Computed values

| Compound | Case | Functional | Remark | Apparent activation energy along the proposed path, relative to the reactant in the gas phase [eV] |
|---|---|---|---|---|
| the reaction O3* → O2* + O* on Ru(0001) precovered with 1.3 PhEt per nm² | 1.59 nm² cell, PhEt: ethylbenzene | r2SCAN+rVV10//rev-vdW-DF2 | the same calculation in rev-vdW-DF2 missed its lab check on clean surfaces' barriers; no saddle, as the path falls straight to the products; a reactant or product has no intact minimum | -3.97 |
| *Al(CH₃)Br₂ → *Al(CH₃)Br + *Br over Mo(321) | - | RPBE//rev-vdW-DF2 | no saddle, as the path falls straight to the products; a reactant or product has no intact minimum; further bonds break past the saddle | -2.02 |